Q: What does DFT-LDA give for KNaCa2Br6 (space group R3)?
A: The hole conductivity effective mass (directional harmonic mean) is 0.878 m_0.

Q: What does DFT (PBEsol) give for monoclinic NbO10Ta2V (space group Pm)?
A: The hole conductivity effective mass (directional harmonic mean) is 1.232 m_0.

Q: What does r2SCAN+D3(BJ)-ATM give for a 2D sheet of monoclinic CdPSSe2 (space group C2/m) (N = 2 layers)?
A: The hole conductivity effective mass (directional harmonic mean) is 0.559 m_0.

Q: What does r2SCAN meta-GGA give for monoclinic AsNO (space group Cc) (remark: doubtful)?
A: The hole conductivity effective mass (directional harmonic mean) is 2.207 m_0.

Q: What does r2SCAN meta-GGA give for monoclinic As3CdIn2PSn (space group Cm) (remark: doubtful: the gap is so narrow that the bands may be inverted)?
A: The hole conductivity effective mass (directional harmonic mean) is 0.052 m_0.

Task: estimate the DFT (PBEsol) result for tetragonal ordered Mg0.5Zn0.5Se (space group I-42d).
Answer: hole conductivity effective mass (directional harmonic mean) 0.351 m_0, arithmetic mean of the Voigt and Reuss shear moduli 20.06 GPa, modulus of elasticity (Hill average) 53.77 GPa, single-crystal elastic constant C11 73.13 GPa and single-crystal elastic constant C12 47.64 GPa

Q: What does TM give for monoclinic I4LiSc (space group C2/m) (remark: doubtful)?
A: The hole conductivity effective mass (directional harmonic mean) is 0.978 m_0.

Task: estimate the r2SCAN meta-GGA result for trigonal Ag2LaLiP2 (space group P-3m1).
Answer: hole conductivity effective mass (directional harmonic mean) 0.229 m_0

Task: estimate the DFT (PBEsol) result for tetragonal Br6CsPb2Rb (space group P4/mmm).
Answer: hole conductivity effective mass (directional harmonic mean) 0.134 m_0 and mixing energy relative to CsPbBr3 and RbPbBr3 in the Pm-3m structure -0.040 meV/atom

Q: What does optB88-vdW give for a 2D sheet of trigonal Pt2Se6Sn (space group P-31m) (1-layer-thick film) (remark: doubtful)?
A: The hole conductivity effective mass (directional harmonic mean) is 0.717 m_0.

Task: estimate the DFT (PBEsol) result for monoclinic Br4HgPb2 (space group C2/m).
Answer: hole conductivity effective mass (directional harmonic mean) 0.319 m_0, arithmetic mean of the Voigt and Reuss shear moduli 4.67 GPa, modulus of elasticity (Hill average) 12.14 GPa, Hill-averaged Poisson ratio 0.300 and longitudinal wave velocity of the polycrystalline aggregate 1.643 km/s

Q: What does DFT (PBEsol) give for monoclinic O6SnSr2Zr (space group P21/c) (remark: doubtful)?
A: The hole conductivity effective mass (directional harmonic mean) is 2.496 m_0.